Crystal; Space group; System; Method; Result
wurtzite GaP; -; Bi replacing Ga, 6.25% Bi doping; HSE06; "a-axis lattice constant 3.903 Å; lattice constant c 6.395 Å; average nearest-neighbor distance at the 4-coordinate dopant site 2.717 Å; volumetric strain based on volume per atom 3.163 %"
monoclinic W2Mo2S5Se3; Cm, monoclinic; Sb replacing S (site 5 of 5), 10% Sb doping; r2SCAN+D3(BJ); "a-axis lattice constant 26.21 Å; b lattice parameter 3.232 Å; lattice constant c 5.594 Å; average nearest-neighbor distance at the 3-coordinate dopant site 2.759 Å; volumetric strain based on volume per atom 2.299 %"
hexagonal tantalum niobium tungsten sulfide TaNb2WS8; P-6m2, hexagonal; -; r2SCAN+D3(BJ); "a-axis lattice constant 3.287 Å; lattice constant c 24.54 Å"
monoclinic La-Ni-Zn compound LaNi4Zn8; C2/m, monoclinic; Mg replacing Zn (10-fold site), substituted fraction x = 1/16; r2SCAN; "a-axis lattice constant 10.02 Å; b lattice parameter 8.623 Å; lattice constant c 5.017 Å; average nearest-neighbor distance at the 10-coordinate dopant site 2.683 Å; volumetric strain based on volume per atom 1.383 %"
triclinic Ba-Zn-Ga compound Ba3Zn3Ga; P-1, triclinic; Zr replacing Ba (7-fold site), substituted fraction x = 1/12; r2SCAN; "a-axis lattice constant 5.059 Å; b lattice parameter 6.040 Å; lattice constant c 15.00 Å; average nearest-neighbor distance at the 7-coordinate dopant site 3.194 Å; volumetric strain based on volume per atom -3.885 %"
Pt5In; -; (010) film, about 12 Å thick; PBEsol; "a-axis lattice constant 3.945 Å; b lattice parameter 3.993 Å; mean NN distance 2.756 Å; geometric thickness (center to center of the outermost atoms) 9.823 Å"
rhombohedral La2AsBi; R-3m, rhombohedral; Sn replacing Bi, substituted fraction x = 1/7; r2SCAN; "a-axis lattice constant 4.514 Å; lattice constant c 22.50 Å; average nearest-neighbor distance at the 6-coordinate dopant site 3.285 Å; volumetric strain based on volume per atom -0.289 %"
triclinic Hf5SSe9; P1, triclinic; P replacing Se (site 7 of 9), substituted fraction x = 1/18; r2SCAN+D3(BJ); "a-axis lattice constant 3.715 Å; b lattice parameter 6.137 Å; lattice constant c 16.21 Å; average nearest-neighbor distance at the 3-coordinate dopant site 2.523 Å; volumetric strain based on volume per atom -1.537 %"
tetragonal silver aluminum selenide AgAlSe2; P-4m2, tetragonal; Ge replacing Al, substituted fraction x = 1/8; r2SCAN; "a-axis lattice constant 3.968 Å; lattice constant c 6.324 Å; average nearest-neighbor distance at the 4-coordinate dopant site 2.560 Å; volumetric strain based on volume per atom 1.222 %"
Zr2Ni4InGa; P-3m1; -; r2SCAN; "a-axis lattice constant 4.174 Å; lattice constant c 8.040 Å; calculated density 8.239 g/cm3; mean NN distance 2.543 Å; closest atom–atom distance 2.501 Å"
orthorhombic Sn2InSbSe5; Cmc21, orthorhombic; -; rVV10; "a-axis lattice constant 4.160 Å; b lattice parameter 18.56 Å; lattice constant c 13.27 Å; calculated density 5.633 g/cm3; mean NN distance 2.757 Å; average interlayer spacing 9.281 Å"
β-MoB2; R-3m, rhombohedral; In replacing Mo, 25% In doping; r2SCAN; "a-axis lattice constant 2.999 Å; lattice constant c 23.90 Å; average nearest-neighbor distance at the 10-coordinate dopant site 2.892 Å; volumetric strain based on volume per atom 13.40 %"
MnP-type WP; -; Cd replacing W, substituted fraction x = 1/16; r2SCAN; "a-axis lattice constant 5.781 Å; b lattice parameter 3.293 Å; lattice constant c 6.223 Å; average nearest-neighbor distance at the 6-coordinate dopant site 2.602 Å; volumetric strain based on volume per atom 1.853 %"
CaAgF4; I4/mcm; Br substituting for F, 1 in 16; r2SCAN; "a-axis lattice constant 5.608 Å; lattice constant c 11.12 Å; average nearest-neighbor distance at the 3-coordinate dopant site 2.578 Å; volumetric strain based on volume per atom 5.764 %"
rhombohedral Sb2Te3; -; Y replacing Sb, substituted fraction x = 1/14; HSE06+D3; "a-axis lattice constant 4.263 Å; lattice constant c 31.05 Å; average nearest-neighbor distance at the 6-coordinate dopant site 3.066 Å; volumetric strain based on volume per atom 0.767 %"
RuPd2NiGe2; P42/nmc; -; r2SCAN; "a-axis lattice constant 3.695 Å; lattice constant c 12.68 Å; calculated density 9.935 g/cm3; mean NN distance 2.421 Å; closest atom–atom distance 2.414 Å"